Ga$_5$Co$_6$Hf in Cmmm by r2SCAN meta-GGA -> Hf-5d N(E$_F$) per eV per Hf atom 0.19, Co-3d N(E$_F$) per eV per Co atom 0.36, Ga-4s N(E$_F$) per eV per Ga atom 0.018, Ga-4p N(E$_F$) per eV per Ga atom 0.12
CrNi14Zn in P4/mmm by r2SCAN meta-GGA -> Cr-3d N(E$_F$) per eV per Cr atom 0.92, Ni-3d N(E$_F$) per eV per Ni atom 0.94, Zn-3d N(E$_F$) per eV per Zn atom 0.013
Sc4C2SbS in P-6m2 by r2SCAN meta-GGA -> Sc-3d N(E$_F$) per eV per Sc atom 0.22, C-2p N(E$_F$) per eV per C atom 0.011, Sb-5s N(E$_F$) per eV per Sb atom 0.012, Sb-5p N(E$_F$) per eV per Sb atom 0.29, S-3p N(E$_F$) per eV per S atom 0.009
LaNiAu in C2/m by r2SCAN meta-GGA -> La-5d N(E$_F$) per eV per La atom 0.78, La-4f N(E$_F$) per eV per La atom 0.062, Ni-3d N(E$_F$) per eV per Ni atom 0.63, Au-5d N(E$_F$) per eV per Au atom 0.063